Simulation summary

Task: estimate the PBEsol result for TaPtCu in P6̄m2, No. 187.
Answer: formation energy -0.41 eV per atom

Task: estimate the r2SCAN result for HfTaNi₄Si₄ in Cmmm, No. 65.
Answer: formation energy -0.64 eV per atom

Q: What does rVV10 give for LaY5Cl6 in Cm?
A: The formation energy is -1.62 eV per atom.

Task: estimate the RPA@r2SCAN result for HfCu₂ in P6/mmm, No. 191.
Answer: formation energy -0.11 eV per atom

Q: What does PBEsol give for In₄GaP₄As in Imm2, No. 44?
A: The formation energy is -0.22 eV per atom.

Q: What does HSE06 give for Ag₄BC in P4/mmm, No. 123?
A: The formation energy is 1.30 eV per atom.

Task: estimate the WC result for Zn₄SSe₂Te in Pmm2, No. 25.
Answer: formation energy -0.55 eV per atom

Task: estimate the HSE06+D3(BJ) result for KZnCl₃ in Cmc2₁, No. 36 (remark: doubtful: it includes the strain energy of another functional's geometry).
Answer: formation energy -1.66 eV per atom

Task: estimate the r2SCAN-L result for W3Ir in Pm-3n.
Answer: formation energy 0.01 eV per atom

Task: estimate the r2SCAN+SOC result for ScTa₂Al₄ in I4/mmm, No. 139.
Answer: formation energy -0.40 eV per atom

Task: estimate the WC result for BaTaNO2 in P4mm.
Answer: formation energy -2.41 eV per atom

Q: What does LDA give for Sc₄TiVPd₆ in C2/m, No. 12 (remark: doubtful: it includes the strain energy of another functional's geometry)?
A: The formation energy is -0.67 eV per atom.

Task: estimate the LDA result for SrCaGaSbO₆ in I4̄, No. 82 (remark: doubtful: it includes the strain energy of another functional's geometry).
Answer: formation energy -2.64 eV per atom

Task: estimate the r2SCAN result for Mg₆Bi₂N in Fm3̄m, No. 225.
Answer: formation energy -0.36 eV per atom

Task: estimate the mBEEF result for LaAu₄ in I4/mmm, No. 139.
Answer: formation energy -0.68 eV per atom

Task: estimate the PET-MAD-S 1.6 (machine-learned potential) result for Ru₂CuZn in P4mm, No. 99.
Answer: formation energy 0.04 eV per atom